formula  symmetry  case  functional  remark  result
the reaction HCOOH* → CHOH* + O* on Mo(321) precovered with 1.2 C6H6 per nm²  -  1.67 nm² cell  optB88-vdW//rev-vdW-DF2  not checked against measurements  reaction energy relative to isolated adsorbed species, without coadsorbate interactions -1.22 eV
Ta_6 on clean rutile TiO2(110)  -  most stable configuration found, no reaction with the surface  DFT-PBEsol  the same calculation in r2SCAN+rVV10 missed its lab check; rests on an intact structure that is metastable against reacting with the surface; the program warned about an electronic state; a cluster came too near its periodic image; depends on the slab's thickness  energy per atom relative to the bulk metal 1.52 eV; Eb = (E_slab + n E_atom − E_cluster/slab)/n 7.41 eV; fragmentation energy into adsorbed clusters of 4 and 2 atoms 0.71 eV; fragmentation energy into adsorbed clusters of 3 and 3 atoms 2.89 eV
wurtzite GaN  P63mc  In on Ga's site next to Mn on Ga's site, charge -1, spin 5/2, about Cs symmetry, nucleus: Ga with 4 N at 1.90 to 1.96 Å, 3.18 Å from the atom with the most spin, mean of 2 alike  r²SCAN on HSE06 geometries  the isotropic part lacks core polarization; in a test radical the isotropic part was over 25% off the all-electron value  ⁶⁹Ga isotropic hyperfine coupling 10.2 MHz; ⁶⁹Ga anisotropic hyperfine parameter b (A∥ = a + 2b) 0.51 MHz
bare Rh(111) slab  -  Cl atom (bonded to W, and to 2 Rh of the surface; one of 2 alike) of intact adsorbed WCl5, at a coverage of 1.01/nm²  r²SCAN+rVV10  includes a rearrangement of the slab; may be in another magnetic state; at best metastable, as a reacted form is lower  d(Cl–W) 2.55 Å; smallest r(Cl–Rh) to a substrate atom 2.43 Å; longest adsorbate–surface Cl–Rh bond 2.61 Å; vertical distance above the highest heavy atom of the adsorbate-free surface 2.1 Å
S migration along the hcp Ru (11-22)[1-100] symmetric tilt GB  -  -  RPBE  the same calculation in r2SCAN missed its lab check  segregation energy referenced to the solute's lowest-energy site in bulk Ru (negative values favor segregation) -0.82 eV
W at the coincidence heterointerface formed by Ta-terminated trigonal Ta2N(0001) and Cu(111)  -  solute replacing the most compressed Cu atom, one per 0.72 nm², 13:9 surface-cell coincidence, 13.9° rotation, strain on Ta2N -1.2% and -1.2%  DFT-r2SCAN  not checked against measurements; an idealized interface, with no sites tried inside the Ta2N; the solute relaxes over 1 Å off that site  impurity segregation energy with respect to the substitutional position in bulk Cu (negative = attractive) -0.58 eV
monoclinic HfO2  -  F_{i}–Ca_{Hf} complex, charge -3, atom: F with 2 Hf at 2.20 to 2.21 Å, 7 O at 2.35 to 2.73 Å and 1 Ca at 2.47 Å, part of the defect  DFT-r2SCAN  -  ground-state Bader charge of F -0.80 e
ZnInGaO4  No. 160  Br_{O}, ordered model, O site with 1 Ga and 3 Zn neighbors, q = +1, defect density 1e20 cm⁻³, without phonon-carrier scattering, isotropic average  HSE06 (partly with r²SCAN force constants) + T-matrix and Boltzmann transport  the same calculation in r2SCAN missed its lab check on dopants that give free carriers; the defect's scattering is probably a little low; the real, disordered material conducts heat much less well  phonon thermal conductivity at 300 K with defect-induced force-constant changes but no mass difference 20.5 W/m-K
otherwise clean GaAs(110) surface  -  reaction H* + H* → H2(g) (recombinative desorption) at two bonded surface atoms (Al-H and As-H), 1.35 nm² supercell  rev-vdW-DF2//r²SCAN+rVV10  r2SCAN+rVV10 missed its lab check on barriers; a higher saddle may lie on the way  Ea 1.15 eV; reverse barrier from the adsorbed products 1.04 eV
all-amorphous HfO2-on-Al2O3 stack  -  O atom (bonded to 1 Al at 1.95 Å and 3 Hf at 2.15 to 2.25 Å; 4.5 Å from the defect's centre; 1.2 Å into the amorphous HfO2 from the interface) at interstitial H (charge -1; 3.5 Å into the amorphous HfO2 from the interface) in a stack  r²SCAN ΔSCF on HSE06 geometries  atoms' shifts narrowly missed their lab check; one small model of the interface; includes a wider rearrangement of the stack  O 1s core-level shift relative to the same atom in the defect-free structure -0.16 eV
Bi  No. 166  (10-11) facet, A7 structure, 18.7 Å slab, stepped termination in a 9.06 × 9.80 Å surface cell at 62°, on one of the two slab faces, Bi atom 0.53 Å below the outermost atom  DFT-r2SCAN  may depend on the slab's thickness  Bader charge -0.01 e; nearest-neighbour Bi-Bi distance 3.019 Å
bare iridium (111) substrate  -  band of the antisymmetric deformation of CH3 bonded to N (mixed with the umbrella of CH3 bonded to N; the higher in wavenumber of 2 such; 16 modes per cell) at the reacting site after the step Ti(NMe2)4 → Ti(NMe2)3* + NMe2*, 1.0 nm² surface cell  r²SCAN+rVV10  the product may have lower forms  relative contribution of the named vibration to the band 80 %
wurtzite AlN  -  S_{N}–C_{N} complex, charge +1, spin 1/2, about Cs symmetry, nucleus: Al with 2 N at 1.84 Å, 1 C at 1.94 Å and 1 S at 2.30 Å, 1.94 Å from the atom with the most spin  DFT-HSE06  -  ²⁷Al quadrupolar coupling constant 18.8 MHz; EFG asymmetry parameter η 0.16; Voronoi spin population of the atom 0.038 electrons; local s-channel spin population (PAW-sphere projection) 0.005 electrons; net p-electron spin within the atom's projector augmented-wave sphere 0.016 electrons; d-projected spin magnetization within the atom's PAW sphere 0.009 electrons
corundum (Al2O3)  -  W_{Al}, spin state with total moment 3 μB for defect charge 0 and 2 μB for defect charge -1  DFT-r2SCAN  a lower state was found  configuration-coordinate difference ΔQ between the q = 0 and q = -1 equilibrium geometries 2.58 amu^½ Å; largest atomic displacement between the 0 and -1 charge states 0.17 Å
ordered Hf0.5Zr0.5O2  No. 7  Sr_{Hf}–Si_{Hf} complex, polar orthorhombic phase, Hf and Zr in alternate (001) planes, charge -2, atom: Si with 4 O at 1.66 to 1.72 Å, part of the defect  HSE06 ΔSCF on r²SCAN geometries  such values missed their lab check; the frozen core may make Si's shifts 10 to 20% too large  Si 2p XPS chemical shift vs. Si on the Hf site (q = 0) -0.45 eV
wurtzite ZnO  -  Ir_{Zn}, spin state with total moment 2 μB for defect charge +1 and 3 μB for defect charge 0  HISS + one-dimensional multiphonon theory with HSE06 coupling  a lower electronic state was found; one vibration describes it poorly; from an extrapolated curve; other routes probably dominate; such values missed their lab check badly, and real capture can be far faster  direct multiphonon hole capture cross-section at 300 K, charge state 0 3.6e-24 cm²
freestanding (110)-oriented rutile TiO2 (P42/mnm) film 6 cation layers thick  -  unpassivated slab, 2×1 in-plane supercell, 2 Al in place of Ti and 1 missing O per 38 Å², dopants in the second cation plane  r²SCAN on r²SCAN+rVV10 geometries  not checked against measurements  solution energy (taking up corundum and giving off rutile TiO2) 0.970 eV per Al; dopant-induced shift in the vacuum-level step ΔE_vac (dopant side minus far side) 0.52 eV
parallel bilayer of H-WTe2 on HfS2 sliding from AbC AbA to AbC BcB stacking  -  stacking sequence read from the bottom up, capital letters denote anions, lattice-matched by strain  DFT (LDA)  not checked against measurements  lattice parameter 3.516 Å
In-Ga-Zn oxide (amorphous, 3:1:1 metal atomic ratio)  -  In atom (with a share of the trapped electrons; neighbours O at 2.08, 2.14 and 2.17 Å; nearest metal In at 2.93 Å; 5.39 Å from the defect) at interstitial H (charge -1; as a hydroxyl; nearest metals Ga at 2.5 Å, In at 2.6 Å, In at 2.6 Å, Ga at 2.6 Å and In at 3.1 Å)  HSE06 ΔSCF on r²SCAN geometries  not checked against measurements; a learned potential made the glass; metals trap two of the electrons, and in HSE06 such forms are almost never as stable as charge +1; without the cell's charged background, about 0.2 eV higher per unit of positive charge  core-electron binding energy shift ΔCEBE of In 3d from the In mean in the defect-free film -0.07 eV
aqueous cleavage of the Si-O bond of Si(OH)2-O in the ring Si(OH)2O(SiH2O)2 (a cluster model of strained SiO2) by HF2⁻ with NH4⁺  -  3 extra explicit H2O, [preassociated etchant] = 1 M, associative mechanism  ωB97M-V/SMD//B3LYP-D4  this method missed its lab check  electronic energy of the pre-reaction complex with respect to the separated reactants -51.0 kJ/mol; electronic energy of the first transition state (Si–F bond formation with hydrogen transfer) with respect to the isolated reactants -30.5 kJ/mol; ΔE_elec of the intermediate (adduct) vs. separated reactants -40.6 kJ/mol; ΔEel(TS2, Si–O cleavage + 2 H transfers) vs. separated reactants -17.4 kJ/mol; electronic energy of the post-reaction complex with respect to the separated reactants -66.4 kJ/mol
amorphous ternary oxide containing gallium and zinc in a mole ratio of 2 to 1  -  Ga atom (bonded to 4 O; 3.51 Å from the defect) at an O vacancy holding two H (charge 0; as two H on metals; the missing O was bonded to 2 Ga and 2 Zn; nearest metals Zn at 1.7 Å, Ga at 2.0 Å, Ga at 2.2 Å, Zn at 2.4 Å and Zn at 3.5 Å)  LAK on r²SCAN geometries  such values missed their lab check; a learned potential made the glass  ⁷¹Ga quadrupolar coupling constant C_Q -12.0 MHz
dissociation of adsorbed SiH3CH3 into SiH2CH3* and H* on Si-terminated NbSi2(10-12) bearing 7.8 CH3 per nm²  -  supercell area of 1.53 nm²  RPBE//rev-vdW-DF2  the barrier may be far too high, as the path may not begin at the reactant's lowest pose; the surface itself rearranges; the layer rearranges into a higher form than its reference, and a lower one may exist; may include a further rebuilding of the surface; any barrier to entering the layer is left out  energy of the activated complex relative to the reactant in the gas phase 1.27 eV
the reaction Al(CH3CH(CH2)CH3)3* → Al(CH3CH(CH2)CH3)2* + CH3CH(CH2)CH3* on Al/Sc-terminated Al3Sc(111) precovered with 2.5 (Cp) per nm²  -  2.03 nm² cell  harmonic transition-state theory on r²SCAN+rVV10//rev-vdW-DF2  the same calculation in rev-vdW-DF2 missed its lab check on clean surfaces' barriers; the surface itself rearranges; may be too fast, as any rise to the separated fragments isn't counted  log10(kf/s⁻¹) at 200 °C 1.5; log10(kf/s⁻¹) at 300 °C 3.2; log10(kf/s⁻¹) at 400 °C 4.3
amorphous In-Ga-Zn oxide (In:Ga:Zn = 3:1:2)  -  O atom (neighbours Ga at 1.86 Å (which has 4 O), Ga at 1.89 Å (4 O), Ga at 1.98 Å (3 O); 3.29 Å from the defect) at an O vacancy (charge 0; the missing O was bonded to 2 In, 1 Ga and 1 Zn; nearest metals In at 1.7 Å, Ga at 1.8 Å, In at 2.7 Å, Zn at 2.7 Å and Ga at 3.6 Å), 1 eV broadening, energy scale calibrated to ZnO's measured peak  r²SCAN with half a core hole  such values missed their lab check; a learned potential made the glass  rising-edge energy at 0.25 Mb in the O K-edge absorption spectrum 532.40 eV; spectral centroid Ec of the oxygen K-edge absorption in the range 528 to 548 eV 538.84 eV; oxygen K-edge absorption peak energy (1st of 2 peaks) 535.4 eV; O K-edge photoabsorption peak location (no. 2 of 2) 539.0 eV